crystal, case, method, remark, ¹⁷O quadrupole coupling C_Q (eQV_zz/h) [MHz], EFG asymmetry parameter η
a-InGaZnO4 cooled at a rate of 270 × 10¹² K/s, "O atom (neighbours Ga at 1.84 Å (which has 4 O), Zn at 2.01 Å (4 O), Zn at 2.08 Å (4 O), Zn at 2.10 Å (4 O); 2.9 Å from the defect) at interstitial H (charge -1; as H on metal; nearest metals Zn at 1.6 Å, In at 1.9 Å, Zn at 2.9 Å, In at 3.1 Å and Ga at 3.2 Å)", LAK on r²SCAN geometries, "such values missed their lab check; a learned potential made the glass; usually not the lowest form at this charge; the sign means little, as η is near 1", 2.29, 1